Computed values

transition-state theory on HSE06-D3(BJ)//r2SCAN+rVV10 with a CCSD(T) cluster correction gives the reaction O-VCl3* + H2O → O-VCl2(OH)* + HCl (co-reactant's ligand exchange; following O-H* + VCl4 → O-VCl3* + HCl; the grafted V is bonded to one O and one OH of the surface) on α-cristobalite SiO2(101) surface with a single-silanol density of 4.9 nm⁻² (1.63 nm² cell) (remark: r2SCAN+rVV10 missed its lab check on barriers; the products lie above the transition state) a log10 of the number of barrier crossings per second per free site from the gas at 1 Torr, 200 °C of 3.6, a log10 of the number of barrier crossings per second per free site from the gas at 1 Torr, 300 °C of 3.2, a log10 of the number of barrier crossings per second per free site from the gas at 1 Torr, 400 °C of 3.0, a log k (base 10, s⁻¹) referenced to the adsorbed state, T = 100 °C of 2.3, a log k (base 10, s⁻¹) referenced to the adsorbed state, T = 200 °C of 4.4 and a log k (base 10, s⁻¹) referenced to the adsorbed state, T = 300 °C of 5.8.